compound  space group  case  functional  remark  result
Ni<sub>2</sub>Co<sub>5</sub>Fe<sub>7</sub>  P2/m, monoclinic  -1% uniaxial strain along [001]  DFT (PBEsol)  -  density of states within about 0.4 eV of the Fermi level 0.898 states/eV per atom; spin polarisation near the Fermi level -63.68 %; largest spin moment on one atom 2.677 μB; energy relative to the unstrained cell 0.247 meV/atom; uniaxial stress, positive in tension -0.666 GPa
TiRuPt2Si8  P2/m  at 4 GPa  AM05  -  density of states within about 0.4 eV of the Fermi level 0.383 states/eV per atom
CuAg<sub>6</sub>Co<sub>5</sub>  P3m1, trigonal  -3.6% biaxial strain in the (10-10) plane  r2SCAN meta-GGA  -  density of states within about 0.4 eV of the Fermi level 0.625 states/eV per atom; spin polarisation near the Fermi level -58.62 %; largest spin moment on one atom 2.042 μB
Sn3Si7C2  P3m1  at 2 GPa  DFT (PBE)  -  density of states within about 0.4 eV of the Fermi level 0.197 states/eV per atom
Al<sub>2</sub>TiLa<sub>3</sub>O<sub>9</sub>  Cmmm, orthorhombic  +1.6% biaxial strain in the (001) plane  WC  -  density of states within about 0.4 eV of the Fermi level 0.241 states/eV per atom; spin polarisation near the Fermi level 45.81 %; largest spin moment on one atom 0.658 μB
Mo<sub>4</sub>Ta<sub>2</sub>CN<sub>5</sub>  P3m1, trigonal  -  revPBE  -  density of states within about 0.4 eV of the Fermi level 0.391 states/eV per atom
Rh<sub>6</sub>ScC<sub>2</sub>S<sub>2</sub>  Pm, monoclinic  +2% biaxial strain in the (100) plane  TPSS  -  density of states within about 0.4 eV of the Fermi level 0.556 states/eV per atom
GeInGa3Te7  P3m1  -  rVV10  -  density of states within about 0.4 eV of the Fermi level 0.491 states/eV per atom
GaB<sub>5</sub>N<sub>5</sub>As  P3m1, trigonal  -  GFN1-xTB (tight binding)  -  density of states within about 0.4 eV of the Fermi level 0.347 states/eV per atom
Ti<sub>5</sub>ZrN<sub>6</sub>  C2/m, monoclinic  -  LAK  -  density of states within about 0.4 eV of the Fermi level 0.411 states/eV per atom
HfNbTi₂O₈  P422, #89  -0.8% equibiaxial strain in (100)  DFT (PBEsol)  doubtful: the cells may differ in a second way, such as a distortion that only some of them made, so their differences needn't come from the stated change  density of states within about 0.4 eV of the Fermi level 0.298 states/eV per atom; spin polarisation near the Fermi level 66.65 %; energy relative to the unstrained cell 0.920 meV/atom; mean in-plane stress, positive in tension -3.113 GPa
Sc<sub>5</sub>YN<sub>6</sub>  P-3m1, trigonal  +1.2% biaxial strain in the (0001) plane  DFT (PBE)  -  density of states within about 0.4 eV of the Fermi level 0.037 states/eV per atom
ordered Ba<sub>0.5</sub>Ca<sub>0.5</sub>Si<sub>2</sub>  C222<sub>1</sub>, orthorhombic  -  DFT (PBEsol)  -  density of states within about 0.4 eV of the Fermi level 0.234 states/eV per atom
HfMoSi4  Cmme  -  LAK  doubtful  density of states within about 0.4 eV of the Fermi level 0.267 states/eV per atom
cubic lead pyroantimonate  -  -  DFT (PBE)  doubtful  density of states within about 0.4 eV of the Fermi level 0.255 states/eV per atom
TaNbN2  Pm  +2% uniaxial strain along [100]  rev-vdW-DF2  -  density of states within about 0.4 eV of the Fermi level 0.136 states/eV per atom
Mo<sub>2</sub>WZrSe<sub>2</sub>Te<sub>6</sub>  Pm, monoclinic  at 2 GPa  DFT-LDA  -  density of states within about 0.4 eV of the Fermi level 0.432 states/eV per atom
MnAg<sub>7</sub>As<sub>4</sub>  P-42m, tetragonal  at 1 GPa  DFT (PBE)  -  density of states within about 0.4 eV of the Fermi level 0.334 states/eV per atom; spin polarisation near the Fermi level 23.12 %; largest spin moment on one atom 3.083 μB
PbCs<sub>2</sub>Te<sub>3</sub>  Cmcm, orthorhombic  -  RPBE  -  density of states within about 0.4 eV of the Fermi level 0.282 states/eV per atom
MoTiN<sub>2</sub>  Cc, monoclinic  +1.5% biaxial strain in the (100) plane  r2SCAN meta-GGA  -  density of states within about 0.4 eV of the Fermi level 0.367 states/eV per atom; energy relative to the unstrained cell 8.219 meV/atom; mean in-plane stress, positive in tension 9.351 GPa
ordered Ta<sub>0.5</sub>Nb<sub>0.5</sub>S<sub>2</sub>  P-3m1, trigonal  +2.4% uniaxial strain along [1-100], other dimensions held  PBE+D3(BJ)  -  density of states within about 0.4 eV of the Fermi level 0.493 states/eV per atom; energy relative to the unstrained cell 5.059 meV/atom; uniaxial stress, positive in tension 3.858 GPa
HfZr2NbO8  P-4m2  -  RPBE  doubtful  density of states within about 0.4 eV of the Fermi level 0.254 states/eV per atom
MnFe2Ni3  Pmma  -0.75% uniaxial strain along [001]  DFT (PBE)  -  density of states within about 0.4 eV of the Fermi level 0.981 states/eV per atom; spin polarisation near the Fermi level -25.41 %; largest spin moment on one atom 3.083 μB; energy relative to the unstrained cell -0.413 meV/atom; uniaxial stress, positive in tension 0.655 GPa
Ni<sub>2</sub>Co<sub>4</sub>Fe<sub>3</sub>Si<sub>3</sub>  P-3m1, trigonal  -1% biaxial strain in the (0001) plane  DFT (PBE)  -  density of states within about 0.4 eV of the Fermi level 0.858 states/eV per atom; spin polarisation near the Fermi level -47.89 %; largest spin moment on one atom 2.750 μB; energy relative to the unstrained cell 2.066 meV/atom; mean in-plane stress, positive in tension -3.516 GPa